Simulation summary

crystal	symmetry	theory	remark	ScBO3–ScBS3 mixing energy (R-3c endmembers as reference) [meV per atom]
ScBS2O	Cc, #9	GGA-PBE	doubtful: the cell and its end members may not have kept one structure	5.773